First-principles data

Formula	Space group	System	expt.	Theory	Remark	Result
InMn<sub>2</sub>O<sub>6</sub>Ta	R3	-	-	HISS	-	calculated largest energy gap near the Fermi level 4.626 eV; calculated electronic gap between occupied and empty levels 4.626 eV; maximum spin magnetic moment on a single atom 4.408 μB
mullite-type Al<sub>4</sub>Bi<sub>2</sub>O<sub>9</sub>	-	Zn at the Al position (6-fold site), 1/8 substitution	-	WC	-	calculated largest energy gap near the Fermi level 2.614 eV; calculated electronic gap between occupied and empty levels 0.000 eV
chalcopyrite BCuSe<sub>2</sub>	-	Ta at the Cu position, 1/8 substitution	-	DD-r2SCANH	-	calculated largest energy gap near the Fermi level 0.926 eV; calculated electronic gap between occupied and empty levels 0.763 eV
CrNaSe<sub>2</sub>	R3m	Cl at the Se position (site 2 of 2), 1/14 substitution	-	optB88-vdW	-	calculated largest energy gap near the Fermi level 0.641 eV; calculated electronic gap between occupied and empty levels 0.000 eV
CdGa4O7	C2/c	Ni substituting for Ga (site 2 of 2), 1 in 8	-	GW (G0W0@r2SCAN)	-	calculated largest energy gap near the Fermi level 3.295 eV; calculated electronic gap between occupied and empty levels 3.295 eV
Cd<sub>2</sub>Mg<sub>2</sub>SeTe<sub>3</sub>	Pmm2	I at the Te position (site 1 of 2), 1/12 substitution	-	HSE06 hybrid DFT	-	calculated largest energy gap near the Fermi level 1.924 eV; calculated electronic gap between occupied and empty levels 0.000 eV
Bi<sub>6</sub>MoO<sub>12</sub>	R-3	-	-	DFT (PBEsol)	-	calculated largest energy gap near the Fermi level 1.614 eV; calculated electronic gap between occupied and empty levels 1.614 eV
Rb3WO3F3	R3	N substituting for O, 1 in 9	-	PBE0	doubtful	calculated largest energy gap near the Fermi level 2.898 eV
AlGaMgSe<sub>2</sub>Te<sub>2</sub>	P1	-	-	HSE06 hybrid DFT	-	calculated largest energy gap near the Fermi level 2.566 eV; calculated electronic gap between occupied and empty levels 2.566 eV
MgO	Ibam	Cl substituting for O (site 2 of 3), 1 in 24	undoped MgO (phase not stated): band gap 7.8 eV (bulk value, approximate)	DFT (PBEsol)	-	calculated largest energy gap near the Fermi level 2.921 eV; calculated electronic gap between occupied and empty levels 0.000 eV
Ca2NbN3	Cmc21	C substituting for N (5-fold site), 8.33% C	-	r2SCAN meta-GGA	-	calculated largest energy gap near the Fermi level 1.697 eV; calculated electronic gap between occupied and empty levels 0.801 eV
Ga<sub>7</sub>InN<sub>8</sub>	Pm	-	-	HSE06 hybrid DFT	-	calculated largest energy gap near the Fermi level 2.576 eV; calculated electronic gap between occupied and empty levels 2.576 eV
alpha-B	R-3m	-	B (phase not stated): band gap 1.56 eV (indirect, extrapolated to 0 K, optical absorption)	AM05	-	calculated largest energy gap near the Fermi level 1.452 eV; calculated electronic gap between occupied and empty levels 1.452 eV
CN	Pnnm	Zn at the C position, 1/16 substitution	-	DD-RSH-CAM	-	calculated largest energy gap near the Fermi level 3.446 eV; calculated electronic gap between occupied and empty levels 3.446 eV
PtS<sub>2</sub>Se<sub>2</sub>Sn	-	neutral Se monovacancy (next to 1 Pt and 2 Sn) in a sheet, simulation box of 36 atoms	-	HSE06 hybrid DFT	-	calculated largest energy gap near the Fermi level 1.733 eV; calculated electronic gap between occupied and empty levels 1.733 eV
BaFeH<sub>8</sub>Mg<sub>2</sub>	P-3m1	neutral interstitial O atom, simulation box of 36 atoms	-	r2SCAN+rVV10	-	calculated largest energy gap near the Fermi level 2.004 eV; calculated electronic gap between occupied and empty levels 2.004 eV